Simulation summary

Calculations on BeCdSSe [No. 156] with r²SCAN+D3(BJ) yield a formation energy of -0.83 eV per atom.

Calculations on AsGaIn2N2 [No. 156] with MS-B86bl yield a formation energy of 0.09 eV per atom.

With BEEF-vdW, we obtain for MgS4SiZn [No. 74] a formation energy of -0.81 eV per atom.

Calculations on Ti2PdCu [P4/mmm] with DFT (PBEsol) yield a formation energy of -0.28 eV per atom.

Calculations on Ge2S2Se4Sn [No. 156] with r²SCAN+D3(BJ)-ATM yield a formation energy of -0.28 eV per atom.

Calculations on TaTi2W3C3 [P3m1] with WC (remark: doubtful: it includes the strain energy of another functional's geometry) yield a formation energy of -0.46 eV per atom.

With LDA+SOC, we obtain for RuMo5Al2 [P-4m2] (remark: doubtful: it includes the strain energy of another functional's geometry) a formation energy of -0.22 eV per atom.

With DFT (PBEsol), we obtain for N2Sc3 [No. 166] a formation energy of -1.67 eV per atom.

Calculations on TaW [No. 25] with DFT-LDA yield a formation energy of 0.08 eV per atom.

Calculations on Ag4As2Ba [No. 166] with r²SCAN+rVV10 (remark: doubtful: it includes the strain energy of another functional's geometry) yield a formation energy of -0.40 eV per atom.

Calculations on Pd2Si2Zr [No. 139] with DFT (PBEsol) yield a formation energy of -0.87 eV per atom.

With DFT-LDA, we obtain for BeCdSeTe [No. 156] (remark: doubtful: it includes the strain energy of another functional's geometry) a formation energy of -0.38 eV per atom.

Calculations on AgAl3P2Se2 [P-4m2] with DFT (r2SCAN) yield a formation energy of -0.73 eV per atom.

With PET-MAD-S 1.6 (machine-learned potential), we obtain for SrCuIn3 [I4mm] a formation energy of -0.40 eV per atom.

Calculations on Sn2SSe3 [P-1] with DFT-LDA (remark: doubtful: it includes the strain energy of another functional's geometry) yield a formation energy of -0.38 eV per atom.

With hybrid DFT (HSE06), we obtain for Hg2P4SiSn [No. 82] a formation energy of -0.08 eV per atom.

Calculations on HfMnNiTi [No. 99] with MACE-MPA-0 (machine-learned potential) yield a formation energy of -0.36 eV per atom.

Calculations on NiTa2 [No. 129] with MACE-MPA-0 (machine-learned potential) yield a formation energy of -0.19 eV per atom.

With DFT (PBEsol), we obtain for As5GaIn4 [No. 44] a formation energy of -0.21 eV per atom.

Calculations on Li2TaNbO6 [Imm2] with RPA@r²SCAN yield a formation energy of -2.70 eV per atom.

With MS-B86bl, we obtain for Cu2I4Zn [No. 111] a formation energy of -0.27 eV per atom.

With AM05, we obtain for InAlPAs [R3m] (remark: doubtful: it includes the strain energy of another functional's geometry) a formation energy of -0.31 eV per atom.

Calculations on BrClH2O2Pb2 [No. 156] with r²SCAN+rVV10 (remark: doubtful: it includes the strain energy of another functional's geometry) yield a formation energy of -1.28 eV per atom.

With OFR2, we obtain for Cu3K2P2Rb [No. 166] a formation energy of -0.37 eV per atom.

With PET-MAD-S 1.6 (machine-learned potential), we obtain for BaMgSc [No. 74] a formation energy of 0.14 eV per atom.

Calculations on Hf3MgN4 [No. 221] with PET-MAD-S 1.6 (machine-learned potential) yield a formation energy of -1.83 eV per atom.

With PET-MAD-S 1.6 (machine-learned potential), we obtain for Ir4PdAuZn6 [I4/mmm] a formation energy of -0.29 eV per atom.

Calculations on Cd5S2Te3 [No. 44] with PET-MAD-S 1.6 (machine-learned potential) yield a formation energy of -0.65 eV per atom.

With DFT (r2SCAN), we obtain for BaSrIn [F-43m] a formation energy of -0.34 eV per atom.

Calculations on C3CaMg [No. 31] with DFT (r2SCAN) yield a formation energy of -0.14 eV per atom.

Calculations on Al2Ti3 [No. 166] with WC yield a formation energy of -0.30 eV per atom.

With DFT-LDA, we obtain for Zr2SSeTe2 [Imm2] a formation energy of -1.01 eV per atom.